Simulation summary

4H-carborundum, point defect Fe_Si, 4H polytype, charge -1, spin 5/2, on the hexagonal site of Si, about C3v symmetry, nucleus: Si with 4 C at 1.85 to 1.90 Å, 3.08 Å from the atom with the most spin, mean of 3 alike | DFT-HSE06 | net spin on the atom (in its Voronoi cell): 0.020 electrons | net s spin on the atom (in its PAW sphere): 0.002 electrons | net p spin on the atom (in its PAW sphere): 0.006 electrons | net d spin on the atom (in its PAW sphere): 0.004 electrons
baddeleyite-type hafnium(IV) oxide, point defect Cu_Hf, charge 0, spin 1/2, about C1 symmetry, nucleus: Hf with 7 O at 2.04 to 2.24 Å, 2.09 Å from the atom with the most spin | DD-PBE0 on HSE06 geometries (remark: a lower, rearranged state exists) | net spin on the atom (in its Voronoi cell): -0.007 electrons